Calculated properties

WCu(100) surface (P4/nmm), 4.8 Å slab
functional: PBEsol
density of states within about 0.2 eV of the Fermi energy: 0.774 states/eV per atom

In2GaP3 (Imm2), (100) surface, 6.0 Å film
functional: HSE06@PBE
computed E<sub>gap</sub>: 1.13 eV

zinc-blende indium bismuthide(110) surface, 9.5 Å slab
functional: PBE
IP: 4.09 eV

ordered Sc<sub>0.5</sub>Ga<sub>0.5</sub>N(11-20) surface (P3m1), 5.1 Å slab
functional: PET-OMat-S (machine-learned potential)
surface formation energy: 1.41 J/m^2

Ge<sub>2</sub>Si(100) surface (Pmn2<sub>1</sub>), H-terminated 4.0 Å slab
functional: PBE
electron affinity χ: 2.96 eV

InGa<sub>3</sub>AlP<sub>5</sub>(11-20) surface (R3m), 5.9 Å slab
functional: r2SCAN
computed E<sub>gap</sub>: 0.80 eV

VW<sub>2</sub>Si<sub>6</sub>(010) surface (C2/m), 6.7 Å slab
functional: MACE-MPA-0 (machine-learned potential)
surface formation energy: 1.87 J/m^2

TiPN<sub>3</sub> (Amm2), Fe on the Ti site, 1 out of 6
functional: r2SCAN
net spin magnetisation per cell: 4 μ_B
largest atomic spin magnetic moment: 3.098 μ_B

AgCuIn<sub>4</sub> (I422)
functional: PBE
remark: doubtful: it includes the strain energy of another functional's geometry
ΔE<sub>f</sub>: 0.04 eV/atom

C15 NbCr<sub>2</sub>, neutral Cr monovacancy, niobium-rich, 24 atoms/cell
functional: LDA
remark: doubtful: it includes the strain energy of another functional's geometry
formation energy E<sub>f</sub>: 3.12 eV

α-beryllium oxide(11-20) surface, 10.8 Å slab
functional: HSE06@PBE
IP: 8.67 eV

C2Si (P3m1), (11-20) surface, 7.3 Å film
functional: PET-MAD-S 1.6 (machine-learned potential)
surface formation energy: 2.35 J/m^2

MgCrPCl (Pmm2)
functional: SevenNet-l3i5 (machine-learned potential)
volume: 22.9 A^3/atom

InAl<sub>5</sub>N<sub>6</sub> (Cm), neutral Al monovacancy (site 1 of 5), 36 atoms/cell
functional: mBJ
net spin magnetisation per cell: 3 μ_B
largest atomic spin magnetic moment: 0.536 μ_B

In<sub>2</sub>SiGeO<sub>7</sub> (Cm)
functional: PBE
ΔE<sub>f</sub>: -1.93 eV/atom

RbZn<sub>4</sub>As<sub>3</sub> (P4/mmm), Sr on the Rb site, 1 out of 4
functional: TPSS
remark: doubtful: it includes the strain energy of another functional's geometry
substitution energy E<sub>sub</sub>: -0.41 eV

rock-salt BaTe (Fm-3m), Sb substituting for Te, 1 in 16
functional: r2SCAN
lattice parameter along the a axis: 7.067 Å
⟨d<sub>NN</sub>⟩ (dopant site, 6-fold coordination): 3.547 Å
ΔV<sub>atom</sub>/V<sub>atom</sub>: 0.110 %

ordered CdS<sub>0.5</sub>Se<sub>0.5</sub>(100) surface (P4/nmm), 8.0 Å slab
functional: LDA
computed E<sub>gap</sub>: 0.62 eV

In<sub>4</sub>Te<sub>2</sub>SeS (Cm)
functional: PBEsol+D3
remark: doubtful: the gap is so narrow that the bands may be inverted
CBM effective mass: 0.08 m_e

hexagonal-diamond Ge (P63/mmc), (0001) surface, 6.6 Å film, hydrogen-capped
functional: vdW-DF-cx
electron affinity χ: 4.00 eV

NiCu<sub>2</sub>Al(110) surface (F-43m), 10.1 Å slab
functional: PBE
electron work function: 4.80 eV

Mg4TeSSe2 (#10)
functional: HSE06
computed E<sub>gap</sub>: 1.62 eV

B2 LuAu(110) surface, 12.3 Å slab
functional: PET-OMat-S (machine-learned potential)
surface formation energy: 0.96 J/m^2

cubic diamond (carbon)
functional: PET-OMat-S (machine-learned potential)
bulk modulus B: 424 GPa
measured: bulk modulus 442 GPa (diamond, isothermal)